Formula & Space group & Case & Method & Result \\
\hline
ordered W$_{0.5}$Mo$_{0.5}$O$_3$ & Pm, monoclinic & -2% isotropic strain within the (001) plane & rev-vdW-DF2 & d$_{max}$ from Mo to its first coordination shell 2.028 Å; out-of-plane strain ε$_⊥$ for the (001) orientation 3.422 % \\
ordered W$_{0.5}$Mo$_{0.5}$N & Pmc2$_1$, orthorhombic & +3% isotropic strain within the (100) plane & DFT (r2SCAN) & d$_{max}$ from Mo to its first coordination shell 2.311 Å; out-of-plane strain ε$_⊥$ for the (100) orientation -1.627 % \\
ordered W$_{0.6}$Mo$_{0.4}$C & Cm, monoclinic & +0.75% isotropic strain within the (100) plane & DFT-PBEsol & d$_{max}$ from Mo to its first coordination shell 2.211 Å; out-of-plane strain ε$_⊥$ for the (100) orientation -0.432 % \\
ordered MoSe$_{0.75}$Te$_{1.25}$ & Pm, monoclinic & -1% isotropic strain within the (001) plane & rev-vdW-DF2 & d$_{max}$ from Mo to its first coordination shell 2.724 Å; out-of-plane strain ε$_⊥$ for the (001) orientation 0.528 % \\
WMo & Cmmm & - & DFT-PBEsol & d$_{max}$ from Mo to its first coordination shell 2.724 Å \\
TiMoSi$_2$ (titanium molybdenum silicide) & P2$_1$/m, monoclinic & uniaxial strain ε = -3.6% along [001] & DFT-PBEsol & d$_{max}$ from Mo to its first coordination shell 2.592 Å; ⟨ε$_⊥$⟩ 1.106 % \\
WMoSe4 & Pmmn & +1% biaxial strain in the (010) plane & PBE+D3(BJ) & d$_{max}$ from Mo to its first coordination shell 2.541 Å; out-of-plane strain ε$_⊥$ for the (010) orientation -0.387 % \\
Nb-Mo-Al compound NbMoAl$_4$ & F222, orthorhombic & under an applied pressure of 15 GPa & DFT-PBE & d$_{max}$ from Mo to its first coordination shell 2.790 Å; change in cell volume -9.080 % \\